DFT results

compound	symmetry	system	method	result
In6GaBi2	-	(001) film, ca. 8 Å thick, in the ordered crystal's own setting, outermost In sites occupied by Hg	N12-SX	workfunction 4.03 eV
(11-20)-oriented HgSbAs surface	P3m1	slab thickness = 21.8 Å	PBEsol	workfunction 4.39 eV
TaNbW2	P4/mmm	-	r2SCAN	E_form -0.07 eV per atom
Mg9Si5	P63/m	antimony dopant on a silicon site (Sb_Si) (site 1 of 3), site fraction 1/10	PBEsol	electronic density of states near the Fermi level (within about 0.4 eV) 0.205 states/eV per atom
CoPd2Ge8	P-1	-	r2SCAN	E_form 0.04 eV per atom
Ti3AuC	Pm-3m	Si substituting for C, 1 in 8	r²SCAN+rVV10	energy of substitution 4.92 eV
(010)-oriented ZrTaC2 surface	Pmmn	slab thickness = 6.8 Å	PBEsol	workfunction 3.50 eV
In2GeSiO7	Cm	scandium dopant on an indium site (Sc_In), site fraction 1/6	r2SCAN	energy of substitution -5.11 eV